First-principles data

[GGA-PBE] ordered Si0.5Ge0.5 (space group #186): lowest optical phonon at the zone centre (negative if imaginary) = 46.77 cm⁻¹
[SevenNet-l3i5 (machine-learned potential)] InGaO3 (space group #161), uniaxially strained by +0.8% along [11-20] (remark: without LO-TO splitting): top optical phonon = 601 cm-1
[PBE+D3(BJ)] HfZrSSe3 (space group #156), (0001) biaxial strain, ε = -1.5%: strain normal to the (0001) plane = 0.569 %
[WC] Sb2S3, freestanding sheet (remark: without LO-TO splitting): top optical phonon = 288 cm-1
[AM05] SiO2 (space group #15), (010) biaxial strain, ε = -0.8%: calculated band gap = 5.8 eV; vs expt.: unstrained SiO2 (phase not stated): band gap 9.0 eV (indirect)
[GGA-PBE] InGaNAs (space group #160): lowest optical phonon at the zone centre (negative if imaginary) = 49.90 cm⁻¹
[GGA-PBEsol] Ba2N (space group R-3m): resistivity times mean free path, ρλ (in the basal plane) = 22.57 10⁻¹⁶ Ω m², resistivity times mean free path, ρλ (along c) = 87.02 10⁻¹⁶ Ω m²
[GGA-PBEsol] Co4NiSi10 (space group I4/mmm), -1% biaxial strain in the (110) plane: strain normal to the (110) plane = 1.281 %
[PET-OMAD-S (machine-learned potential)] Ru2IrAg (space group #25), (001) biaxial strain, ε = +0.5%: energy relative to the unstrained cell = 0.938 meV/atom, mean in-plane stress, positive in tension = 2.083 GPa
[GGA-PBEsol] LaTa3O9 (space group #12), [010] axis strained by +2%, remaining dimensions unchanged: calculated band gap = 2.2 eV; vs expt.: unstrained LaTa3O9 (perovskite): band gap 3.87 eV
[PW91] Co (space group #225): net moment = 1.6 μB/atom; vs expt.: saturation moment per atom 1.7 μB (close-packed cubic)
[GGA-PBEsol] PbSb2Te4 (space group I-4m2): energy of formation = 0.0 eV/atom
[rVV10] γ-GaSe (space group R3m), +3% biaxial strain in the (0001) plane: energy relative to the unstrained cell = 13.21 meV/atom, mean in-plane stress, positive in tension = 2.618 GPa
[LAK] VCo2NiSi2 (space group #11): calculated band gap = 0.0 eV
[GGA-PBEsol] LiFeAs (space group #129): net moment = 0.0 μB/atom
[r²SCAN] CoNi2F6 (space group #136): net moment = 0.0 μB/atom
[GFN1-xTB (tight binding)] ordered Hf0.25Ti0.75O2 (space group #21), (001) biaxial strain, ε = -3% (remark: doubtful): mean electron mass = 1.12 m_e
[SevenNet-l3i5 (machine-learned potential)] Li2Pd3SO8 (space group #166): lowest optical phonon at the zone centre (negative if imaginary) = -203.4 cm⁻¹
[GGA-PBE] MgZn2O3 (space group #8), (010) biaxial strain, ε = +2%: longest distance from O to its first shell of neighbours = 2.038 Å, strain normal to the (010) plane = -1.894 %
[GGA-PBEsol] TiTaNbC3 (space group #164), P-3m1 ordered phase, 33% dissimilar pairs (remark: doubtful: it includes the strain energy of another functional's geometry): energy relative to the P3m1 order = 0.469 meV/atom
[r²SCAN] CsCl-type ZrRu: density of states within about 0.2 eV of the Fermi level = 0.253 states/eV per atom, shear modulus (Hill average) = 89.99 GPa, Young's modulus (Hill average) = 233.7 GPa, elastic constant C11 = 365.3 GPa, elastic constant C12 = 107.1 GPa, elastic constant C44 = 70.43 GPa
[PET-MAD-S 1.6 (machine-learned potential)] alpha-Si3N4: energy of formation = -1.3 eV/atom; vs expt.: formation enthalpy -828.9 kJ/mol (α)
[MACE-MPA-0 (machine-learned potential)] Ta2S5 (space group I4/mmm): volume = 35 Å³/atom
[PET-OMAD-S (machine-learned potential)] Zr3CN2 (space group #12), C2/m ordered phase, 44% dissimilar pairs: bulk modulus = 232 GPa